## α-cristobalite SiO2(101) with 4.9 single silanols per nm², band of the wag of CH2 bonded to two C (mixed with the C-C stretch of CH2 bonded to two C; C-C stretch of CH bonded to two C and Ir; the lower in wavenumber of 2 such; one mode per cell) at the reacting site after the step O-H* + Ir(MeCp)(chd) → O-Ir(chd)* + MeCpH (chd = 1,3-cyclohexadiene), 1.6 nm² cell
r²SCAN+rVV10 results
remark: the product may have lower forms
proportion of the band due to the named motion: 37 %